{"compound": "Ni4CuSn", "space_group": "C2/m", "system": "(110) surface, 13.0 Å film", "method": "BEEF-vdW", "work function [eV]": 4.83}
{"compound": "CrIrNi", "space_group": "P2_1/m", "system": "(010) surface plane, film 6.2 angstroms in thickness", "method": "vdW-DF-cx", "work function [eV]": 5.05}
{"compound": "La3In2Ge", "system": "film, in (10-10) orientation,, ca. 9 Å thick, in the ordered crystal's own setting, outermost In sites occupied by Al", "method": "r²SCAN", "work function [eV]": 2.87}
{"compound": "La3GeN", "system": "(100) film, about 10 Å thick (on the ordered crystal's own axes), with Lu for the outermost La", "method": "r²SCAN", "work function [eV]": 2.41}
{"compound": "Ta2W3Mo2", "space_group": "R-3m", "system": "(10-11) surface, 11.4 Å film", "method": "MS1", "work function [eV]": 3.82}
{"compound": "NbIr2Cu", "space_group": "I4/mmm", "system": "(100) surface plane, film 5.9 angstroms in thickness", "method": "vdW-DF3-opt1", "work function [eV]": 4.94}
{"compound": "Ta4WMo", "system": "film, in (110) orientation,, ~9 Å thick, outermost W replaced by Fe", "method": "HSE06", "work function [eV]": 4.55}
{"compound": "PuBr3", "space_group": "Cmcm", "system": "2D sheet, number of layers: 2", "method": "rVV10", "remark": "doubtful", "work function [eV]": 5.75}
{"compound": "Ti2Au", "space_group": "I4/mmm", "system": "(001) surface plane, film 11.1 angstroms in thickness", "method": "r²SCAN+rVV10", "work function [eV]": 4.29}
{"compound": "Sc2NiAl", "system": "film, in (110) orientation,, thickness t ≈ 9 Å", "method": "vdW-DF3-opt1", "work function [eV]": 3.88}
{"compound": "Mn3N2", "space_group": "R-3c", "system": "(0001) surface plane, film 9.1 angstroms in thickness", "method": "r²SCAN+rVV10", "work function [eV]": 4.90}
{"compound": "TiTa6Nb2", "space_group": "P-3m1", "system": "(11-20) surface plane, film 9.2 angstroms in thickness", "method": "r²SCAN", "work function [eV]": 4.79}
{"compound": "Sc4HfRu", "space_group": "P4/mmm", "system": "(110) surface plane, film 6.8 angstroms in thickness", "method": "HSE06", "work function [eV]": 3.43}
{"compound": "MgNi2Si2", "system": "(100) film, about 11 Å thick (on the ordered crystal's own axes), with Cd for the outermost Mg", "method": "r²SCAN", "work function [eV]": 4.84}
{"compound": "Nb3W2Mo2", "space_group": "R-3m", "system": "(10-11) surface, 7.7 Å film", "method": "r²SCAN", "work function [eV]": 4.13}
{"compound": "SrAu3", "space_group": "R-3m", "system": "(11-20) surface plane, film 7.0 angstroms in thickness", "method": "r²SCAN", "work function [eV]": 4.00}
{"compound": "MnTe2", "space_group": "P-3m1", "system": "2D sheet, number of layers: 3", "method": "HSEsol", "remark": "doubtful: this k-mesh is coarse for a metal", "work function [eV]": 5.17}
{"compound": "Zr5Ga3", "space_group": "I4/mcm", "system": "(101) surface plane, film 11.9 angstroms in thickness", "method": "N12", "work function [eV]": 3.38}
{"compound": "BaPdAg2In4", "space_group": "R-3m", "system": "(10-10) surface, 4.0 Å film", "method": "GGA-PBEsol", "work function [eV]": 3.81}
{"compound": "Ag3SF2", "space_group": "Immm", "system": "(010) surface plane, film 9.8 angstroms in thickness", "method": "GGA-PBEsol", "work function [eV]": 5.28}
{"compound": "TiAuAl", "space_group": "I4mm", "system": "(110) surface plane, film 10.4 angstroms in thickness", "method": "r²SCAN", "work function [eV]": 4.34}
{"compound": "NiAu", "system": "film, in (001) orientation,, ~14 Å thick, outermost Au replaced by Cu", "method": "HSE06", "remark": "doubtful", "work function [eV]": 3.99}
{"compound": "CaLaRh4In2", "space_group": "P-6m2", "system": "(11-20) surface plane, film 11.3 angstroms in thickness", "method": "HSE06", "work function [eV]": 3.49}
{"compound": "AlGeTe3", "space_group": "Cmc21", "system": "sheet, 2 layers", "method": "LDA", "work function [eV]": 5.09}
{"compound": "Hf2PdAu3", "space_group": "P4mm", "system": "(110) surface, 9.9 Å film", "method": "HSE06", "work function [eV]": 4.61}
{"compound": "Ca2YAu2AgIn3", "space_group": "Amm2", "system": "(010) surface plane, film 13.5 angstroms in thickness", "method": "GGA-PBEsol", "work function [eV]": 3.23}
{"compound": "Sc2HfCu", "space_group": "P4/mmm", "system": "(110) surface plane, film 8.9 angstroms in thickness", "method": "GGA-PBEsol", "work function [eV]": 3.35}
{"compound": "SnSi4C", "space_group": "Imm2", "system": "(100) surface plane, film 7.1 angstroms in thickness", "method": "GGA-PBEsol", "work function [eV]": 4.95}
{"compound": "Ti2Rh6B", "space_group": "Fm-3m", "system": "(111) surface plane, film 4.5 angstroms in thickness", "method": "BLYP", "work function [eV]": 4.48}
{"compound": "FePd3", "space_group": "R-3m", "system": "(11-20) surface plane, film 5.4 angstroms in thickness", "method": "GGA-PBEsol", "work function [eV]": 4.86}
{"compound": "Mg3RhCu2", "space_group": "P-3m1", "system": "(10-10) surface plane, film 11.4 angstroms in thickness", "method": "r²SCAN+D3(BJ)-ATM", "work function [eV]": 3.69}
{"compound": "BaAgSi", "space_group": "P6_3/mmc", "system": "(11-20) surface plane, film 8.7 angstroms in thickness", "method": "GGA-PBEsol", "work function [eV]": 3.26}